TiNbGe in P4/nmm, (101) surface, 9.7 Å film; PBEsol; calculated energy band gap: 0.00 eV
hexagonal Al1 Sb2 Sr6 in P6̄2m, No. 189; PBEsol (remark: without LO-TO splitting); ω_max(Γ): 209 cm-1
Nb4SnC2P in P-6m2, Bi substituting for Sn, 1 in 4; HSE06 (remark: doubtful: it includes the strain energy of another functional's geometry); substitutional energy: 0.85 eV
(101̄0)-oriented hexagonal Ba5 Ca1 surface in P6̄2m, No. 189, 19.1-Å-thick slab; HSE06 (remark: doubtful: the cells may differ in a second way, such as a distortion that only some of them made, so their differences needn't come from the stated change); density of electronic states g(E) within roughly 0.2 eV on either side of the Fermi level: 1.294 states/eV per atom
monoclinic Bi1 Ca1 Cl1 S2 in C2/m, No. 12; RS-DDH; calculated widest gap in the density of states around E_F: 3.153 eV; calculated HOMO-LUMO gap: 3.153 eV
(100)-oriented orthorhombic Pd4 Sn1 surface in Fdd2, No. 43, 7.2-Å-thick slab; MACE-MPA-0 (machine-learned potential) (remark: doubtful: the cells may differ in a second way, such as a distortion that only some of them made, so their differences needn't come from the stated change); γ_surf: 1.01 J/m²
In2SeS in Pmn21, sheet, 3 layers; r2SCAN+D3(BJ); cleavage energy E_cl: 0.26 J/m²
HfRh2Al5 in I4/mmm, (100) surface, 6.1 Å film; PBEsol; γ_surf: 2.04 J/m²